{"compound": "an isolated pair of neutral Cd and Ta atoms", "system": "lowest electronic state found, spin-unrestricted", "method": "scalar-relativistic PBE0", "remark": "unlike r2SCAN's", "net number of unpaired spins (0.4 Å apart)": 3, "net number of unpaired spins (2.8 Å apart)": 3}
{"compound": "thermal ALD of Ru on Ru(0001) from Ru(CH2CHCHCH2)(PhEt), then CH3OH", "system": "doses: 10 Pa for 2 s then 100 Pa for 10 s, with 5 s purges, PhEt: ethylbenzene", "method": "a mean-field microkinetic model on rev-vdW-DF2 (worse than guessing on published processes)", "remark": "this model missed its lab check; the precursor already loosens a ligand as it lands; the model has no sink for the precursor's carbon, so any that stays limits growth; no growth of Ru, with solid C favoured; that may be false, as this functional puts deposition too far uphill", "net Ru growth per cycle (100 °C) [atoms/nm²]": 0.00, "net Ru growth per cycle (200 °C) [atoms/nm²]": 0.00, "net Ru growth per cycle (400 °C) [atoms/nm²]": 0.00}
{"compound": "HCl-mediated V–O bond scission in the V2O5 model cluster VO(OH)2-OVO(OH)2 in water", "system": "3 more waters included explicitly, 1 mol dm⁻³ etchant with its components already associated, metal first takes up the new ligand", "method": "ωB97M-V/SMD//B3LYP-D4", "remark": "this method missed its lab check; the metal has fewer neighbors than in many solids, so may react far more easily than its film; the metal may hold too few waters; ωB97M-V's barriers on metals are below measured ones; forms with a further bridge, which can be much lower, were left out", "Gibbs energy barrier at 25 °C (largest rise from the reactants or any minimum reached first) [kJ/mol]": 54.6, "log10 of the Eyring rate per bond in s⁻¹ (25 °C, 1 mol/L of preassociated etchant)": 3.2}
{"compound": "interstitial O at the Σ5 (210)[001] symmetric tilt grain boundary in CsCl-type NiAl", "system": "2.73 solute atoms per nm²", "method": "r²SCAN + Landauer transport", "remark": "this method missed its lab check on pure metals' clean boundaries; may not be converged", "specific resistance added to the clean boundary's [fΩ m²]": 0.128, "specific resistance [fΩ m²]": 0.945, "mean electron reflection probability [%]": 49.0, "Landauer conductance per area [×10¹⁵ S/m²]": 0.5186}
{"compound": "cubic LiAg2Al", "space_group": "Fm-3m, No. 225", "system": "crystal structure from r2SCAN", "method": "r²SCAN with spin–orbit coupling", "mean Fermi velocity [×10⁵ m/s]": 13.0}
{"compound": "amorphous HfO2 with 6.7 OH/nm² after adsorption of 0.8 HCl/nm²", "system": "1.20 nm² surface cell", "method": "r²SCAN+rVV10", "remark": "a rebuilt layer, which a real surface needn't reach; from a provisional projection; one patch of a glass that a learned potential made", "mean Cl-Hf ICOHP (added Cl bonded to 1 Hf) [eV]": -3.40, "mean Cl-Hf bond order ICOBI (added Cl bonded to 1 Hf)": 0.51}
{"compound": "wurtzite-phase GaN (0001) layer between two grounded N-terminated ZrN (111) contacts", "system": "8 cation planes thick, rock-salt ZrN strained to fit the film, abrupt single-domain model, at the interface that the polarization points away from", "method": "r²SCAN+rVV10", "remark": "not checked against measurements", "areal density of contacts from the film's N to the electrode's N [per nm²]": 11.4, "shortest length of contacts from the film's N to the electrode's N [Å]": 1.50, "mean length of contacts from the film's N to the electrode's N [Å]": 1.50}
{"compound": "In3AlAs4", "space_group": "P-43m", "system": "C on Al's site, an ordered alloy", "method": "DD-RSH-CAM", "distance from the C atom to its nearest neighbour, As (charge +1) [Å]": 2.08, "displacement of the C atom from the lattice site (charge +1) [Å]": 0.03}